DFT results

Calculations on Ti3SiGe4 (P-43m, cubic) with rev-vdW-DF2 yield an E_form of 0.44 eV atom⁻¹.